DFT results

formula; symmetry; case; method; remark; result
Fe₄Ir intermetallic; I4/m; +2% uniaxial strain parallel to [110]; r2SCAN; without LO-TO splitting; top zone-centre optical mode 300 cm-1
calcium germanide (CaGe); Cmcm; -; r2SCAN; -; volume 25 Å^3/atom
NaP3; R-3m; -; PBEsol; -; enthalpy of formation 0.3 eV per atom
radium scandium bismuth oxide (Ra₂ScBiO₆); Fm-3m; -; PBEsol; -; static relative permittivity 27